Q: What does r²SCAN give for a Ga atom (bonded to 4 O; 3.29 Å from the defect) at an O vacancy (charge +2; the missing O was bonded to 2 In and 1 Ga; nearest metals Ga at 1.7 Å, In at 2.1 Å, In at 2.3 Å, In at 3.2 Å and Ga at 3.3 Å) in amorphous indium gallium zinc oxide with an atomic ratio of In:Ga:Zn = 3:1:1 (remark: such values missed their lab check; a learned potential made the glass)?
A: The quadrupole coupling C_Q of ⁷¹Ga is -24.9 MHz and the field-gradient asymmetry η is 0.85.

Q: What does r²SCAN give for a complex of a substitutional Sr impurity at the Hf site and H in an interstitial position (Sr<sub>Hf</sub>–H<sub>i</sub>) in o-HfO<sub>2</sub> [Pca2<sub>1</sub>, no. 29] (charge -1, C1 symmetry, atom: the defect's H, with 1 O, 1 Sr and 1 Hf as neighbours) (remark: the structure may be metastable in r2SCAN)?
A: The single-atom (Einstein) wavenumber (stiffest axis, with all other atoms held) is 3483 cm-1, the single-atom (Einstein) wavenumber (middle axis, with all other atoms held) is 941 cm-1 and the single-atom (Einstein) wavenumber (softest axis, with all other atoms held) is 795 cm-1.

Q: What does r2SCAN+rVV10 give for a single Mn adatom on uncoated InAs(110) (remark: this method missed its lab check on metal adatoms; a lower site may have been missed; one such structure, met by chance)?
A: The adsorption energy from the free atom, once it has entered or rearranged the surface is -2.794 eV.

Q: What does PBEsol on r2SCAN+rVV10 geometries give for an unsupported (101) thin film of I41/amd anatase TiO<sub>2</sub> with a thickness of 6 metal-atom layers (2×1, no adsorbates, 2 Ga_Ti + 1 V_O / 39 Å², dopants mid-film) (remark: not checked against measurements)?
A: The solution energy (taking up β-Ga2O3 and giving off rutile TiO2) is 0.890 eV per Ga and the magnitude of the change on doping in the vacuum-level step is 0.06 eV.

Task: estimate the rev-vdW-DF2 result for the band of the bend of CH bonded to two C and Hf (mixed with the C-C stretch of CH bonded to two C and Hf; the 2nd highest in wavenumber of 5 such; 2 modes per cell) at the reacting site after the step O-Hf(C5H5)(NMe2)(OH)* + H2O → O-Hf(C5H5)(OH)2* + HNMe2 (earlier: HfCp(NMe2)3 binds at O-H and loses NMe2 as HNMe2, then H2O replaces the grafted group's NMe2 with OH, releasing HNMe2) on OH-terminated α-cristobalite SiO<sub>2</sub>(101) with 4.9 single Si-OH groups per nm² (1.6 nm² surface cell) (remark: such values missed their lab check in r2SCAN+rVV10; the product may have lower forms).
Answer: harmonic wavenumber (intensity-weighted mean) 1053 cm-1

Q: What does r2SCAN on HSE06 geometries give for a complex of a substitutional F impurity at the O site and a Hf-site vacancy (F<sub>O</sub>–V<sub>Hf</sub>) in HfO<sub>4</sub>Si [I4<sub>1</sub>/amd, no. 141] (charge 0, spin 1/2, about C1 symmetry, nucleus: O with 1 Si at 1.63 Å and 2 Hf at 2.11 to 2.28 Å, 2.82 Å from the atom with the most spin) (remark: this charge is never the stable one; in a test radical the isotropic part was over 25% off the all-electron value)?
A: The isotropic ¹⁷O hyperfine coupling a is -5.31 MHz and the axial ¹⁷O hyperfine coupling b (A∥ = a + 2b) is -5.18 MHz.

Task: estimate the optB86b-vdW on r2SCAN geometries result for solute Al atoms in B<sub>2</sub>Hf [P6/mmm, no. 191] (element-rich limits at μ<sub>i</sub> = μ<sub>i</sub>(pure element) or where a vacancy formation energy reaches zero, other compounds neglected) (remark: the same calculation in r2SCAN missed its lab check; may not be converged with the cell's size; this route is in doubt).
Answer: equilibrium activation energy of diffusion by Hf vacancies, from its most stable site (Hf-rich) 11.38 eV and equilibrium activation energy of diffusion by Hf vacancies, from its most stable site (B-rich) 6.96 eV

Q: What does r2SCAN on HSE06 geometries give for a complex of a substitutional Sc impurity at the Hf site and a substitutional Y impurity at the Zr site (Sc<sub>Hf</sub>–Y<sub>Zr</sub>) in ordered Hf<sub>0.5</sub>Zr<sub>0.5</sub>O<sub>2</sub> [Pc, no. 7] (polar orthorhombic phase, Hf and Zr in alternate (001) planes, charge -1, spin 1/2, about C1 symmetry, nucleus: Zr with 7 O at 1.99 to 2.27 Å, 3.13 Å from the atom with the most spin) (remark: this charge is never the stable one; the isotropic part is numerically unsure by about 3 MHz; the isotropic part lacks core polarization; in a test radical the isotropic part was over 25% off the all-electron value)?
A: The isotropic ⁹¹Zr hyperfine coupling a is 2.06 MHz.

Task: estimate the HSE06 result for In-on-Hf substitutional defect near the amorphous HfO<sub>2</sub>/amorphous In<sub>3</sub>GaZn<sub>2</sub>O<sub>8</sub> heterointerface (d = 2.1 Å from interface 1 into a-HfO<sub>2</sub>, local coordination 8 × O) (remark: one site in one model; involves a charge at which the stack's own anions bond to each other; this method missed its lab check).
Answer: effective correlation energy U (charge 0) -0.54 eV

Q: What does rev-vdW-DF2 give for the reaction Rh(acac)(CO)2* → Rh(CH3C(O)CHC(CH2)O)(CO)2* + H* on Rh(111) precovered with 7.6 CO per nm² (1.57 nm² cell, acac: acetylacetonate) (remark: the barrier may be far too high, as the path may not begin at the reactant's lowest pose)?
A: The C-H distance in the transition state (breaking bond) is 1.45 Å, the magnitude of the transition state's imaginary frequency (rigid slab) is 751 cm-1, the net Bader charge on the adsorbate in the transition state is 0.09 e and the zero-point correction to the forward barrier is -0.14 eV.

Q: What does r2SCAN on HSE06 geometries give for a complex of a substitutional B impurity at the Si site and a substitutional P impurity at the Si site (B<sub>Si</sub>–P<sub>Si</sub>) in sinoite (N<sub>2</sub>OSi<sub>2</sub>) (+1 charge state, S = 1/2, symmetry close to C1) (remark: not fully relaxed)?
A: The net spin on all the B atoms is -0.01 electrons, the net spin on all the N atoms is 0.91 electrons, the net spin on all the O atoms is 0.12 electrons, the net spin on all the P atoms is 0.00 electrons and the net spin on all the Si atoms is -0.01 electrons.

Task: estimate the HSE06 on r2SCAN geometries result for an O atom (bonded to 2 In and 1 Zn at 1.92 to 2.20 Å) in amorphous In-Zn-O with In:Zn = 5:1 (non-defective cell, melt-quench realization 3) (remark: such values missed their lab check; a learned potential made the glass).
Answer: quadrupole coupling C_Q of ¹⁷O 3.17 MHz

Q: What does r2SCAN+rVV10 give for the etch step Cl(g) → Cl (on its neighbour Si), with none of the surface's bonds parted (the first reaction of Cl• near the Si-Si back bond of (*Ge)(*GeCl)(*Si)SiCl) on Si0.5Ge0.5(100)-(2×1), with one Cl on each dimer atom (1.22 nm² cell) (remark: not checked against measurements; its electronic state is in doubt; one random arrangement of the alloy; without the halogen atom's spin-orbit coupling)?
A: The reaction energy (from the separated reactants to the product) is -1.50 eV.

Q: What does rev-vdW-DF2//r2SCAN+rVV10 give for EtOH adsorbed on fluorinated MgO(111), with 13.1 bridging F per nm² (intact molecule, surface coverage 1.09 nm^-2) (remark: not checked against measurements)?
A: The adsorption energy (negative if bound) is -0.20 eV.

Q: What does CCSD(T)//PBE0-D3(BJ) give for the gas-phase reaction InCl2(OAc) → InCl2 + OAc (remark: not checked against measurements; the program warned about an electronic state)?
A: The bond dissociation enthalpy at 298 K is 401.7 kJ/mol.

Q: What does CCSD(T) with measured sublimation enthalpies give for the gas-to-solid reaction forming one W(s) from WCl<sub>5</sub>(g) and 5/2 CH<sub>3</sub>CH(CH<sub>3</sub>)OH(g), with 5/2 CH<sub>3</sub>C(CH<sub>3</sub>)O(g) and 5 HCl(g) as by-products?
A: The reaction enthalpy at 298 K is 1.42 eV.

Q: What does r²SCAN give for a Ga atom (bonded to 5 O; 3.90 Å from the defect) at an O vacancy with one H 2.1 Å away (charge -1; as H on metal; the missing O was bonded to 1 In and 2 Ga; the metals nearest to the vacant site are Ga at 1.6 Å, Ga at 1.6 Å, In at 2.3 Å, Ga at 3.5 Å and Ga at 3.8 Å) in amorphous indium gallium zinc oxide with an atomic ratio of In:Ga:Zn = 2:3:1 (remark: such values missed their lab check; a learned potential made the glass; metals trap two of the electrons, and in HSE06 such forms are almost never as stable as charge +1)?
A: The quadrupole coupling C_Q of ⁷¹Ga is -35.8 MHz and the field-gradient asymmetry η is 0.58.

Q: What does r²SCAN give for an extra Ir atom in amorphous CaMgSi2O6 (charge +1, mean over cells) (remark: a learned potential made the glass)?
A: The Bader charge of Ir (at the transition state of migration) is 0.36 e, the net spin moment (at the transition state of migration) is 0.0 μB, the distance from Ir to its nearest atom (at the transition state of migration) is 1.98 Å and the strain energy of the glass (at the transition state of migration) is 3.12 eV.

Task: estimate the r²SCAN result for an O atom (bonded to 3 Ga; 3.98 Å from the defect) at an O vacancy with one H 2.7 Å away (charge -1; as H on metal; the missing O was bonded to 1 In and 2 Zn; the metals nearest to the vacant site are Zn at 1.2 Å, Zn at 1.8 Å, In at 2.3 Å, Ga at 2.9 Å and Ga at 2.9 Å) in amorphous InGaZnO<sub>4</sub> (a-InGaZnO<sub>4</sub>) (remark: not checked against measurements; a learned potential made the glass; metals trap two of the electrons, and in HSE06 such forms are almost never as stable as charge +1; without the cell's charged background, about 0.2 eV higher per unit of positive charge; with the core hole its sign may differ).
Answer: initial-state O 1s binding-energy shift (relative to its element's mean in the defect-free film) 0.88 eV and initial-state O 1s binding-energy shift (relative to the same atom without the defect) -0.02 eV

Task: estimate the DD-PBE0 on HSE06 geometries result for Zn on La's site in hexagonal La2O3 [P-3m1] (charge 0, spin 1/2, about Cs symmetry, nucleus: La with 7 O at 2.31 to 2.70 Å, 2.7 Å from the atom with the most spin) (remark: a lower, rearranged state exists; the isotropic part lacks core polarization).
Answer: isotropic ¹³⁹La hyperfine coupling a -9.36 MHz and axial ¹³⁹La hyperfine coupling b (A∥ = a + 2b) 25.1 MHz

Task: estimate the LAK on r2SCAN geometries result for an O atom (neighbours Zn at 1.96 Å (which has 4 O), Zn at 1.99 Å (3 O), Zn at 2.05 Å (4 O), In at 2.08 Å (6 O); 2.52 Å from the defect) at an O vacancy with one H 2.1 Å away (charge -1; as H on metal; the missing O was bonded to 2 Ga and 1 Zn; the metals nearest to the vacant site are Ga at 1.4 Å, Ga at 1.4 Å, Zn at 2.1 Å, In at 3.1 Å and Zn at 3.1 Å) in amorphous In-Ga-Zn oxide (In:Ga:Zn = 1:1:2) (remark: such values missed their lab check; a learned potential made the glass; metals trap two of the electrons, and in HSE06 such forms are almost never as stable as charge +1).
Answer: quadrupole coupling C_Q of ¹⁷O -3.17 MHz and field-gradient asymmetry η 0.20

Q: What does r2SCAN on r2SCAN+rVV10 geometries give for an unsupported (111) nanosheet comprising 6 cationic layers of m-HfO<sub>2</sub> (P21/c) (bare, 1 Ti substituting Hf per 49 Å² of cell area, dopants in the subsurface cation layer) (remark: the same calculation in r2SCAN+rVV10 missed its lab check)?
A: The segregation energy from the film's middle (negative if favorable) is -0.133 eV per Ti.

Task: estimate the r²SCAN result for C-for-Si substitutional defect at the coincidence heterointerface between C54 TiSi<sub>2</sub>(001) and Ti-terminated TiN(111) (substituting for Si 0.3 Å from the interface plane, 1 solute per 1.38 nm², 7:19 surface-cell match, 4.2° rotation, TiN strained -3.1% and -3.6%, a < b < c setting) (remark: not checked against measurements; an idealized interface, with no sites tried inside the TiN; may not be fully relaxed; the host has moments that may be an artifact; the interface was relaxed in a higher electronic state).
Answer: segregation energy from its most stable form, off the lattice sites beside an empty Si site, in bulk TiSi2 (negative if bound) -1.41 eV

Task: estimate the r²SCAN result for KO<sub>3</sub>Ta [Pm-3m, no. 221] (cubic perovskite, [111] uniaxial-stress tensile loading, transverse and shear stresses relaxed) (remark: run without spin, though a magnetic state lies lower at the highest stress; past the first instability in r2SCAN).
Answer: transverse strain (along [1-10], at 1% tensile strain) -0.3 %, transverse strain (along [1-10], at 2.5% tensile strain) -0.7 %, transverse strain (along [1-10], at 5% tensile strain) -1.3 %, transverse strain (along [1-10], at 7.5% tensile strain) -2.0 %, transverse strain (along [1-10], at 10% tensile strain) -2.5 % and transverse strain (along [1-10], at 12.5% tensile strain) -3.1 %

Task: estimate the HSE06-D3(BJ)//r2SCAN+rVV10 result for the reaction Ga(CH3)3(g) + H* → Ga(CH3)2* + CH4(g) (exchange with a surface group; the molecule's C atom bonds to the surface group's H atom, and the rest of the molecule stays on the surface) at a surface In atom on hydrogen-covered InN(0001) (H coverage of 3/4 monolayer, surface supercell of 1.30 nm²) (remark: not checked against measurements; the barrier may be largely the molecule's release from another site).
Answer: activation barrier (from the adsorbed state) 1.27 eV, transition-state energy (relative to the separated reactants) 0.11 eV and reverse barrier (from the adsorbed products) 1.94 eV

Q: What does r²SCAN give for Ir on Y's site in rhombohedral YOF [R-3m]?
A: The distance from the Ir atom to its nearest neighbour, O (charge +4) is 1.78 Å, the displacement of the Ir atom from the lattice site (charge +4) is 0.25 Å, the distance from the Ir atom to its nearest neighbour, O (charge +3) is 1.78 Å, the displacement of the Ir atom from the lattice site (charge +3) is 0.26 Å, the distance from the Ir atom to its nearest neighbour, O (charge +2) is 1.86 Å and the displacement of the Ir atom from the lattice site (charge +2) is 0.26 Å.

Task: estimate the rev-vdW-DF2 result for the reaction C6H6* → cyclo[CCHCHCHCHCH]* + H* on Si/Ti-terminated Ti5Si3(0001) (remark: not checked against measurements; the program warned about an electronic state).
Answer: reaction energy (each species adsorbed separately) -0.83 eV

Q: What does r2SCAN+rVV10//rev-vdW-DF2 give for the reaction Al(CH3)F2* → Al(CH3)F* + F* on Al-terminated Ni2Al3(10-11) (remark: the same calculation in rev-vdW-DF2 missed its lab check)?
A: The activation barrier from the adsorbed reactant is 0.61 eV and the energy of the transition state relative to the gas-phase reactant is -1.97 eV.

Task: estimate the rev-vdW-DF2 result for an ordered monolayer of the amine C10H6F17N (R-NH2 → RNH2*, R = 1H,1H,2H,2H-perfluorodecyl) on clean RuAl(110) surface (remark: this kind of calculation missed its lab check; r2SCAN+rVV10's magnetism here may be an artefact).
Answer: packing density with the lowest energy per molecule (out of 2.28, 2.66 and 3.19) 2.28 molecules/nm²

Q: What does LAK on r2SCAN geometries give for an O atom (bonded to 4 Zn; 3.25 Å from the defect) at an O vacancy (charge 0; the missing O was bonded to 4 Zn; nearest metals Zn at 1.7 Å, Zn at 1.8 Å, Zn at 2.0 Å, Zn at 3.1 Å and Zn at 3.3 Å) in amorphous Ga-Zn-O with Ga:Zn = 1:2 (remark: such values missed their lab check; a learned potential made the glass)?
A: The quadrupole coupling C_Q of ¹⁷O is -1.33 MHz.

Q: What does HSE06 give for interstitial H in the HfO<sub>2</sub>/Si(001) interface region (0.7 Å into the amorphous HfO2 from interface 1, the upper (001) face of Si against HfO2, bonded to 1 O at charge +1, bonded to 1 Hf + 1 Si at charge -1) (remark: one site in one model; one charge is only metastable; its depth differs with its charge; this method missed its lab check; includes rebonding)?
A: The mass-weighted displacement ΔQ between the charge states (+1/-1) is 9.7 amu^½ Å.

Q: What does B3LYP-D4/C-PCM give for the aqueous reaction between HF and SiF<sub>3</sub>-C(SiH<sub>3</sub>)<sub>3</sub> (a cluster analogue of SiC or SiCO) that breaks the Si–C linkage (1 M etchant, 3 more waters treated explicitly, associative channel) (remark: this method missed its lab check)?
A: The Gibbs energy rise at 25 °C (between the two points that set ωB97M-V's barrier) is 159.0 kJ/mol.